{"formula": "ErRh2Zn", "sg": "Fm-3m", "xc": "DFT (r2SCAN)", "volume [Å³/atom]": 16.1}
{"formula": "KAuS2", "sg": "Cmcm", "xc": "DFT (r2SCAN)", "density [g/cm³]": 4.00, "energy above competing phases [meV/atom]": 41, "cohesive energy [eV/atom]": 3.21}